DFT results

r²SCAN predicts that rhombohedral Ag3AuCaIn2Mg (R3m) (R3m ordered phase, 50% dissimilar pairs) has a density of states within about 0.4 eV of the Fermi energy of 0.305 states/eV per atom. PET-OMat-S (machine-learned potential) gives WV3C2N2 (P-6m2) a bulk modulus K of 312 GPa.